compound; system; theory; remark; log₁₀ of the reaction probability per gas-surface collision at 300 °C, without blocking by the layer
dissociation step H2(a) → 2 H(a) over Mo(110) with an adlayer of 3.6 PF3 per nm²; periodic surface cell of 1.12 square nanometres; harmonic transition-state theory on RPBE//rev-vdW-DF2; any barrier to entering the layer is left out; -0.9
CH3OH* dissociation to CH3O* and H* on the Ru(10-15) surface at a Cp precoverage of 1.8 nm⁻²; periodic surface cell of 1.69 square nanometres; harmonic transition-state theory on optB88-vdW//rev-vdW-DF2; "the same calculation in rev-vdW-DF2 missed its lab check on clean surfaces' barriers; any barrier to entering the layer is left out"; -0.2
reaction Ti(N(CH3)2)3(Cp)* → Ti(N(CH3)2)2(Cp)* + N(CH3)2* on Si-terminated C54-TiSi2(111) precovered with 13.2 H per nm²; periodic surface cell of 1.82 square nanometres; harmonic transition-state theory on RPBE//rev-vdW-DF2; "the surface itself rearranges; counts from the reactant's rearranged layer; the top may be too high, as its layer is in a higher form than the reactant's; the search may have missed a lower arrangement of the layer; may include a further rebuilding of the surface; may be too fast, as any rise to the separated fragments isn't counted"; -24.3
reaction Ir(MeCp)(cod)* → Ir(cyclo[C(CH2)CHCHCHCH])(cod)* + H* on Ir(111) precovered with 3.7 NH per nm²; 1.61 nm² cell, cod: 1,5-cyclooctadiene; harmonic transition-state theory on RPBE//rev-vdW-DF2; "the layer has a lower arrangement that the search missed; the search may have missed a lower arrangement of the layer; any barrier to entering the layer is left out; may be too fast, as any rise to the separated fragments isn't counted"; -22.3
the reaction Co(tmeda)Cl2* → Co(tmeda)Cl* + Cl* on Si-terminated CoSi2(111) precovered with 8.1 Cl per nm²; 1.49 nm² cell, tmeda: tetramethylethylenediamine; harmonic transition-state theory on RPBE//rev-vdW-DF2; "the barrier may be far too high, as the path may not begin at the reactant's lowest pose; the surface itself rearranges; only an estimate, as no saddle converged; may be too fast, as any rise to the separated fragments isn't counted"; -26.7
surface reaction SiH2I2* → SiHI2* + H* on silicon-terminated TaSi2(10-12) precovered with 3.9 N(CH3)2/nm²; periodic surface cell of 1.53 square nanometres; harmonic transition-state theory on rev-vdW-DF2; "this method missed its lab check on clean surfaces' barriers; the layer rearranges into a higher form than its reference, and a lower one may exist; the barrier may be far too high, as the top wasn't joined to the reactant; any barrier to entering the layer is left out; no saddle, as the path falls straight to the products"; -6.4
reaction N2H4* → 2 NH2* on Rh(111) precovered with 1.9 (MeCp) per nm²; periodic surface cell of 1.57 square nanometres; harmonic transition-state theory on r2SCAN+rVV10//rev-vdW-DF2; "the same calculation in rev-vdW-DF2 missed its lab check on clean surfaces' barriers; any barrier to entering the layer is left out; the slab's lower magnetic state isn't used"; 0.0
reaction Si3H8* → SiH3SiHSiH3* + H* on Si-terminated IrSi(011) (axes b < a < c) precovered with 2.5 CH2CHCH2 per nm²; periodic surface cell of 1.57 square nanometres; harmonic transition-state theory on r2SCAN+rVV10//rev-vdW-DF2; "the same calculation in rev-vdW-DF2 missed its lab check on clean surfaces' barriers; the layer rearranges into a higher form than its reference, and a lower one may exist"; -8.0